Computed values

1. SiO₂ glass of ordinary density modelled by the bond-switching method, one He atom: rev-vdW-DF2 on r²SCAN+rVV10 geometries (remark: not checked against measurements; the glass is a bond-switching model) solution energy at the lowest site (from the free gas, negative if bound, median over 5 cells) -0.05 eV
2. organosilicate glass (SiCOH) with two methyl groups to three Si (modelled as Si27C18O45H54), one triplet O2 molecule: rev-vdW-DF2 on r²SCAN+rVV10 geometries (remark: not checked against measurements; the glass is a bond-switching model; the search can miss sites where the gas takes an electron or reacts) solution energy at the lowest site (from the free gas, negative if bound, median over 5 cells) -0.23 eV